Computed values

compound & space group & case & method & remark & result & observed \\
\hline
SrTa$_{2}$O$_{4}$ & No. 57 & - & hybrid DFT (HSE06) & - & theoretical lowest direct bandgap 2.11 eV; theoretical electronic band gap E$_{g}$ with SOC included 1.77 eV; crystal density 9.19 g/cm³; signed distance to the hull of all other phases (positive above) 66 meV/atom & - \\
ordered TlSe$_{0.5}$S$_{0.5}$ (001) surface & No. 69 & - & r²SCAN+rVV10 & - & specific surface energy 0.31 J/m² & - \\
BaTbAgTe$_{3}$ & No. 63 & - & DFT (r2SCAN) & - & bulk modulus K 38 GPa & - \\
SrZnB$_{2}$O$_{5}$ & No. 5 & - & py-sc-fermi, on r²SCAN's energies with HSE06's band edges & or less & base-10 logarithm of the hole carrier concentration per cubic centimeter at 700 K 4.9 & - \\
NiVO4 & C2/c & - & hybrid DFT (HSE06) & - & theoretical lowest direct bandgap 2.04 eV & - \\
Zr$_{2}$Cr$_{4}$Si$_{5}$ (001) surface & No. 72 & - & DFT (r2SCAN) & - & specific surface energy 1.71 J/m² & - \\
Cs2S2O6 & P63mc & (10-10) surface & r²SCAN+rVV10 & about 1.2 eV more on a face of like energy & electron affinity χ from a semilocal functional -0.32 eV; VBM depth below vacuum (semi-local functional) 5.74 eV & - \\
Ti$_{4}$AlSi$_{7}$ & No. 119 & - & DFT (r2SCAN) & - & heat of formation -0.56 eV per atom & - \\
DyMgAg (11$\bar{2}$1) surface & No. 189 & - & RPBE & - & ΔE_N (RPBE) -1.69 eV & - \\
CsMo6Te7 & R-3 & (11-20) surface & RPBE & - & E$_{vac}$ − E$_{F}$ 4.47 eV & - \\
CsMo$_{3}$Cl$_{7}$ (10$\bar{1}$0) surface & No. 163 & - & the study of adsorption in HSE06+D4 (starting from r²SCAN's structures) & - & ΔE$_{ads}$(CO) at the HSE06-D4 level -0.20 eV & - \\
La$_{2}$Zn$_{5}$Sn & No. 63 & - & r²SCAN+rVV10 & - & surface energy of the most stable facet and termination 0.89 J/m² & - \\
Y$_{4}$Ga$_{2}$O$_{9}$ & No. 14 & - & hybrid DFT (HSE06) & - & theoretical lowest direct bandgap 5.33 eV & - \\
Y$_{3}$RuCu$_{2}$ (110) surface & No. 123 & slab: large & DFT (r2SCAN) & - & r²SCAN ΔE$_{ads}$(Cl) -2.89 eV; DFT-r2SCAN OH adsorption energy -2.33 eV; r²SCAN adsorption energy difference ΔE_Cl − ΔE_OH -0.561 eV & - \\
Ga$_{2}$SiTe & No. 115 & - & hybrid DFT (HSE06) & - & theoretical E$_{g}$ 0.82 eV & - \\
AgBiS & No. 62 & - & r²SCAN+rVV10 & - & theoretical E$_{g}$ 0.14 eV & - \\
BaCaSi & No. 62 & C at an interstitial site (C$_\text{i}$) & the study of a defect (r²SCAN, against HSE06's band edges) & - & defect formation enthalpy at mid-gap E$_{F}$ under the growth conditions most favourable to the defect 1.47 eV; interstitial formation energy at mid-gap (elemental reference) 1.36 eV & - \\
Ti$_{2}$NbO$_{6}$ (21$\bar{3}$1) surface & No. 162 & - & DFT (r2SCAN) & - & specific surface energy 1.00 J/m² & - \\
Cu2HgSnSeS3 & Cm & - & the study of doping limits (r²SCAN+rVV10, against HSE06's band edges) & - & depth of the n-type pinning level below the bottom of the conduction band -0.014 eV; p-type pinning level E$_{pin}$ − E$_{VBM}$ 0.14 eV & - \\
ordered MgTe$_{0.25}$Se$_{0.5}$S$_{0.25}$ & No. 115 & substitutional N on the Se site (N$_\text{Se}$) & r²SCAN+rVV10, against HSE06's band edges & - & acceptor level above the VBM 0.72 eV; depth of the deepest CTL from the closest band edge 0.72 eV & - \\
ordered Mg$_{0.5}$Hg$_{0.25}$Zn$_{0.25}$Se & No. 121 & - & the RPA on the rivals' mixture (on r²SCAN's orbitals) & - & RPA energy with respect to decomposition products 25 meV/atom & - \\
Mn$_{2}$SiO$_{4}$ & No. 62 & - & DFT (r2SCAN) & - & bulk modulus K 130 GPa & bulk modulus 128 GPa (298 K, isothermal) \\
hexagonal FeGe (0001) surface & - & - & DFT (r2SCAN) & - & E$_{vac}$ − E$_{F}$ 5.04 eV & - \\
GaTiTaO$_{6}$ & No. 102 & - & hybrid DFT (HSE06) & - & net magnetic moment μ 0.00 μB/atom & - \\